PBEsol gives Y2Sc5N7 (space group R-3m) (biaxial ε∥ = -1.5%, (0001) plane) a volume of 11.8 Å³ per atom.
PBEsol gives ordered In0.5Ga0.5YN2 (space group Pm) a mean electron mass of 0.12 electron masses.
RPBE gives μ-Nb7Ni6 a volume of 14.8 Å³ per atom.
HSE06@PBE predicts that ordered InP0.75As0.25 (space group Cm) has a calculated band gap of 1.02 eV.
revPBE predicts that Zr4Nb2C3N3 (space group P-3m1) (P-3m1 ordered phase, 17% dissimilar pairs) (remark: doubtful: it includes the strain energy of another functional's geometry) has an energy relative to the P-3m1 order with 33% unlike pairs of 8.074 meV/atom.
PBE predicts that ordered Mg0.5Zn0.5F2 (space group I41/a) has a calculated smallest direct gap of 4.619 eV.
MACE-MPA-0 (machine-learned potential) predicts that SrHfO2 (space group R3m) has an energy of formation of -2.59 eV per atom.
PBEsol gives TiTaSi2 (space group P-6m2) (-2.4% biaxial strain in the (010) plane) a lattice constant a of 2.889 Å, a lattice constant c of 8.067 Å, a density of 7.826 g/cm³, a mean distance to the nearest neighbour of 2.622 Å, a shortest distance from Ta to its first shell of neighbours of 2.664 Å and a longest distance from Ta to its first shell of neighbours of 3.058 Å.
r2SCAN gives NbSi4C3Ge2 (space group P3m1) (external pressure of 12 GPa) a density of states within about 0.2 eV of the Fermi level of 0.293 states/eV per atom.
PBE gives brookite TiO2 (-1% [010] uniaxial strain) a longest distance from Ti to its first shell of neighbours of 2.091 Å and a mean transverse strain of 0.351 %.
GFN1-xTB (tight binding) predicts that ordered AlP0.5As0.5 (space group P3m1) has a volume of 21.5 Å³ per atom.
PBE gives ZnAl2 (space group P-3m1) (-3% biaxial strain in the (0001) plane, other dimensions held) a mean distance to the nearest neighbour of 2.741 Å and a shortest distance from Zn to its first shell of neighbours of 2.741 Å.
r²SCAN+D3(BJ) gives Li2CuBi (space group Fm-3m) (at 4 GPa) a density of states within about 0.2 eV of the Fermi level of 0.292 states/eV per atom and a mean Fermi velocity of 7.642 10⁵ m/s.
PBE predicts that CrTaS4 (space group Cmmm) (+0.75% [010] uniaxial strain) has a density of states within about 0.2 eV of the Fermi level of 0.379 states/eV per atom, a spin polarisation near the Fermi level of 53.12 % and a largest spin moment on one atom of 2.571 μB.
SevenNet-l3i5 (machine-learned potential) predicts that ScInO3 (space group R32) has an energy of formation of -2.53 eV per atom.
PBEsol gives BaSrMnWO6 (space group F-43m) (external pressure of 12 GPa) (remark: doubtful: the run may have ended in a false, metastable or unconverged electronic or spin state) a largest spin moment on one atom of 2.906 μB.